Computed values

## 3C-silicon carbide in F-43m, point defect Mn_Si, 3C polytype, charge -1, spin 2, about Cs symmetry, nucleus: C with 3 Si at 1.82 to 1.86 Å and 1 Mn at 2.01 Å, 2.01 Å from the atom with the most spin, mean of 2 alike
r2SCAN on HSE06 geometries results
integrated spin magnetization in the atom's Voronoi volume: -0.003 electrons

## zinc-blende gallium(III) arsenide, Hᵢ–Ga_As complex, charge 0, spin 1/2, about Cs symmetry, nucleus: Ga with 4 As at 2.45 to 2.46 Å, 6.08 Å from the atom with the most spin
HSE06 results
integrated spin magnetization in the atom's Voronoi volume: 0.022 electrons
spin-up minus spin-down s occupation in the atom's PAW sphere: 0.003 electrons
spin-up minus spin-down p occupation in the atom's PAW sphere: 0.016 electrons
atomic d spin population ρd (PAW sphere): 0.004 electrons

## HfZrO4 in Pc, La on Zr's site next to W on Hf's site, polar orthorhombic phase, Hf and Zr in alternate (001) planes, charge 0, spin 1/2, about C1 symmetry, nucleus: W with 7 O at 1.85 to 2.28 Å, part of the defect and with the most spin
HSE06 results
integrated spin magnetization in the atom's Voronoi volume: 0.757 electrons
spin-up minus spin-down s occupation in the atom's PAW sphere: 0.042 electrons
spin-up minus spin-down p occupation in the atom's PAW sphere: 0.003 electrons
atomic d spin population ρd (PAW sphere): 0.738 electrons

## monoclinic hafnia in P2₁/c, Hᵢ–Ta_Hf complex, charge -1, spin 1/2, about C1 symmetry, nucleus: Hf with 7 O at 2.06 to 2.23 Å, 3.95 Å from the atom with the most spin
DD-PBE0 on HSE06 geometries results
integrated spin magnetization in the atom's Voronoi volume: 0.004 electrons